## initially bare Mo(100), then modified (added F: 10.1 per nm²), recoil ejection of F from the surface, kick along the outward normal to the F atom, which has 2 F-Mo bonds to the surface and is outermost, 0.79 nm² cell at 0 K
PBEsol on r²SCAN geometries results
remark: the same calculation in r2SCAN missed its lab check on differences between elements' cohesive energies
rigid dissociation energy for loss of neutral F (no atoms relaxed): 5.74 eV

## polar orthorhombic (Pca21) ZrO2 with Ca on 6.25% of the cation sites and Mo on 6.25% of the cation sites, stress-free, one quasi-random Zr28Ca2Mo2O64 cell
hybrid DFT (HSE06) results
remark: not checked against measurements
a-axis lattice constant: 5.306 Å
lattice constant b: 5.070 Å
cell length c: 5.100 Å